First-principles data

Task: estimate the r2SCAN+rVV10 result for the reaction N-H* + Sn(iPr)(NMe2)3 → N-Sn(iPr)(NMe2)2* + HNMe2 (first ligand exchange) on β-Si3N4(0001) with 6.0 NH2 and 6.0 NH per nm² (1.50 nm² cell).
Answer: saddle-point distance R(H···N) of the bond formed in the reaction 1.24 Å, saddle-point distance R(Sn···N) of the bond formed in the reaction 2.44 Å, saddle-point distance R(N···H) of the bond broken in the reaction 1.38 Å, saddle-point distance R(Sn···N) of the bond broken in the reaction 2.19 Å and lower limit on ν_i of the TS imaginary mode 1073 cm^-1

Task: estimate the r2SCAN+rVV10 result for the reaction O-H* + InEt2(hmds) → O-InEt2* + SiMe3(NHSiMe3) (first ligand exchange; hmds = bis(trimethylsilyl)amido) on hydroxylated bixbyite In2O3(111) (3.4 bridging OH nm⁻²) (cell cross-section 1.78 nm² parallel to the surface).
Answer: TS distance between the H and N atoms that become bonded 1.29 Å, TS distance between the In and O atoms that become bonded 2.17 Å, R(O-H) in the transition-state geometry, bond broken 1.28 Å, R(In-N) in the transition-state geometry, bond broken 2.28 Å and minimum possible magnitude of the imaginary frequency at the saddle point 1035 cm^-1

Task: estimate the r2SCAN+rVV10 result for the reaction NH3 → NH2* + H* (dissociative adsorption) on clean (10-10) surface of GaN (cell cross-section 0.99 nm² parallel to the surface).
Answer: TS distance between the H and N atoms that become bonded 1.29 Å, TS distance between the N and Ga atoms that become bonded 1.97 Å, R(H-N) in the transition-state geometry, bond broken 1.33 Å and minimum possible magnitude of the imaginary frequency at the saddle point 1106 cm^-1

Task: estimate the r2SCAN+rVV10 result for the reaction NH3 → NH2* + H* (dissociative adsorption) on W(110)-(2×1)-O surface (0.5 ML, threefold hollow sites) (cell cross-section 1.13 nm² parallel to the surface).
Answer: R(H-N) in the transition-state geometry, bond broken 1.35 Å and minimum possible magnitude of the imaginary frequency at the saddle point 1393 cm^-1

Q: What does r2SCAN+rVV10 give for the reaction O-Zr(C5H5)(NMe2)2* + H2O → O-Zr(C5H5)(NMe2)(OH)* + HNMe2 (co-reactant's ligand exchange; following O-H* + ZrCp(NMe2)3 → O-Zr(C5H5)(NMe2)2* + HNMe2; the grafted Zr is bonded to two O of the surface) on hydroxylated (-111) surface of monoclinic HfO2, bearing 2.3 terminal and 2.3 bridging OH groups per square nanometre (cell cross-section 1.31 nm² parallel to the surface)?
A: The TS distance between the H and N atoms that become bonded is 1.44 Å, the TS distance between the Zr and O atoms that become bonded is 2.24 Å, the R(O-H) in the transition-state geometry, bond broken is 1.08 Å, the R(Hf-N) in the transition-state geometry, bond broken is 2.33 Å, the R(Zr-N) in the transition-state geometry, bond broken is 2.94 Å and the minimum possible magnitude of the imaginary frequency at the saddle point is 287 cm^-1.

Task: estimate the r2SCAN+rVV10 result for the reaction O-H* + O-Ti(NMe2)3* → (O)2Ti(NMe2)2* + HNMe2 (later ligand exchange; following O-H* + Ti(NMe2)4 → O-Ti(NMe2)3* + HNMe2; the grafted Ti is bonded to one O of the surface) on Si(100)-(2×1), with one OH and one H on each dimer, and every OH on the same side of the row (1.18 nm² cell) (remark: the saddle covers only part of the step).
Answer: saddle-point distance R(H···N) of the bond formed in the reaction 1.08 Å, saddle-point distance R(Ti···O) of the bond formed in the reaction 3.08 Å, saddle-point distance R(O···H) of the bond broken in the reaction 1.54 Å and saddle-point distance R(Ti···N) of the bond broken in the reaction 2.13 Å